DFT results

According to SevenNet-l3i5 (machine-learned potential), tantalum palladium silicide (Ta₂PdSi₂) (P4/mbm) has an elastic modulus C44 of 87.09 GPa, a Poisson's ratio (Hill) of 0.362, a longitudinal wave velocity of the polycrystalline aggregate of 4.796 km/s, a transverse wave speed cT in a polycrystalline solid of 2.233 km/s and an elastic Debye temperature θD of 301.9 K.
According to SevenNet-l3i5 (machine-learned potential), Al₅NPSb₃ (Cm) (remark: doubtful: it relaxed to a cell whose proportions differ from the given one's by over 8%) has an E_form of -0.26 eV per atom.
At the HSE06 hybrid DFT level, barium yttrium silver oxide (Ba₂YAgO₄) (P4/mmm) (at 20 GPa) shows a lattice parameter a of 4.072 Å, a unit-cell parameter c of 8.160 Å, a volumetric mass density of 6.570 g/cm3, an average nearest-neighbor distance of 2.168 Å, a minimum distance from O to its nearest neighbors of 1.908 Å and a distance from oxygen to the furthest atom in its first coordination sphere of 2.036 Å.
At the rev-vdW-DF2 level, GeAt2 (P63mc) (on the lattice of SnAt2) shows an electron effective mass of 0.22 m_0.
According to TASK, intermetallic Cr₄Al₃ (I4/mmm) (remark: doubtful) has a computed bandgap of 0.00 eV.
According to PET-OMat-S (machine-learned potential), Hf₂Ir₂Co₂InSn (P4̄m2) has an atomic volume of 16.5 Å3/atom.
At the RPA@r2SCAN level, YGe (P63/mmc) (started as NiAs type) shows an energy difference ΔE with respect to the Cmcm phase of 305.2 meV/atom.
According to GGA-PBEsol, lutetium aluminum oxide (LuAlO₃) (R3m) (on the lattice of BiAlO3) has a threshold energy for strong absorption (10 per micrometer) of 5.016 eV, a reflectivity at 589 nm of 13.73 %, a n(589 nm) of 2.177, an imaginary refractive index (589 nm) of 0.000, a n(193 nm) of 2.673 and an imaginary refractive index (193 nm) of 1.316. When unstrained LuAlO3 (Pnma) is measured, the refractive index is 1.94 (298 K, Ce-activated).
According to GAM, intermetallic BaYPb (I4/mmm) has a DOS within ~0.2 eV of EF of 0.591 states/eV per atom.
According to TPSSh, YTeF (P63/mmc) has a computed Eg^dir of 1.669 eV.
At the LDA (VWN) level, sodium mercury bromide (NaHgBr₃) (Pm3̄m) shows a DOS within ~0.2 eV of EF of 0.183 states/eV per atom.
At the GFN1-xTB (tight binding) level, In6PAs5 (C222) (+2% biaxial strain in the (100) plane) shows a total energy per atom referenced to zero strain of 3.221 meV/atom and a mean biaxial stress (tension positive) of 0.924 GPa.
According to HSE06 hybrid DFT, CsBiF4 (C2) (remark: doubtful: it relaxed to a cell whose proportions differ from the given one's by over 8%) has a computed bandgap of 6.28 eV.
According to r2SCAN meta-GGA, intermetallic CoNi₅ (P4/mmm) (+1.5% biaxial strain in the (001) plane, other dimensions held) has a DOS within ~0.2 eV of EF of 1.121 states/eV per atom, a spin polarisation near the Fermi level of -76.53 %, a largest on-site spin moment of 1.971 μB, a total energy per atom referenced to zero strain of 6.219 meV/atom and a mean biaxial stress (tension positive) of 6.674 GPa.
According to BEEF-vdW, Li2LaRuO6 (Fm-3m) (remark: without LO-TO splitting) has a highest Γ-point phonon frequency of 783 cm⁻¹.
At the GGA-PBEsol level, titanium platinum indium antimonide (Ti₂Pt₂InSb) (I4̄2d) (remark: doubtful) shows an electron effective mass of 0.68 m_0.